Calculated properties

## Ag₂Au₂La (I4/mmm, no. 139), (100) slab, 6.0 Å film
HSE06 hybrid DFT results
density of states within about 0.2 eV of the Fermi energy: 0.387 states/eV per atom

## BiSn₂Ga₂ (P4/mbm, no. 127)
DFT (PBEsol) results
density of states within about 0.2 eV of the Fermi energy: 0.493 states/eV per atom

## ZnAu₄Ge (Fddd, no. 70), (010) slab, 11.3 Å film
r2SCAN meta-GGA results
density of states within about 0.2 eV of the Fermi energy: 0.389 states/eV per atom

## AgTeSe4 (P2/c), (110) surface, 11.9 Å film
HSE06 hybrid DFT results
density of states within about 0.2 eV of the Fermi energy: 0.306 states/eV per atom

## Al₂Mo (Cmcm, no. 63), (001) slab, 5.5 Å film
r2SCAN meta-GGA results
density of states within about 0.2 eV of the Fermi energy: 0.800 states/eV per atom

## CuMoTi₂ (P4/mmm, no. 123), (110) slab, 6.7 Å film
DFT-LDA results
density of states within about 0.2 eV of the Fermi energy: 1.029 states/eV per atom

## Au₂ScMg (P6₃/mmc, no. 194)
HSE06 hybrid DFT results
density of states within about 0.2 eV of the Fermi energy: 0.509 states/eV per atom

## YZn3, (001) film, about 10 Å thick, with Li for the outermost Zn
optB88-vdW results
density of states within about 0.2 eV of the Fermi energy: 0.628 states/eV per atom

## Rh₃FeSc₄ (I4/mmm, no. 139), (100) slab, 8.9 Å film
HSE06 hybrid DFT results
density of states within about 0.2 eV of the Fermi energy: 0.455 states/eV per atom
electron spin polarization in an energy window around E_F: -7.65 %
largest on-site spin moment: 2.738 μ_B

## Co₃Zr₂Hf (P3̄m1, no. 164), (101̄0) slab, 3.8 Å film
r2SCAN meta-GGA results
density of states within about 0.2 eV of the Fermi energy: 0.800 states/eV per atom
electron spin polarization in an energy window around E_F: -3.39 %
largest on-site spin moment: 1.391 μ_B

## Ni₂Fe, (001)-oriented slab, about 9 Å thick, with Mn for the outermost Fe
DFT (PBEsol) results
density of states within about 0.2 eV of the Fermi energy: 0.927 states/eV per atom
electron spin polarization in an energy window around E_F: -46.34 %
largest on-site spin moment: 3.714 μ_B

## SnAu₃Pd₄ (I4/mmm, no. 139), (100) slab, 4.2 Å film
HSE06 hybrid DFT results
remark: doubtful
density of states within about 0.2 eV of the Fermi energy: 0.409 states/eV per atom